Simulation summary

formula, space group, case, theory, room-temperature resistivity [μΩ-cm]
BaNi2ScSi2, P4mm, -, PBEsol, 55
MoP, P-6m2, +4.5% shear strain between [0001] and [11-20], r2SCAN, 12
PdSi2Y, R-3m, -, PBEsol, 21
Au7Rh, Fm-3m, -, r2SCAN, 16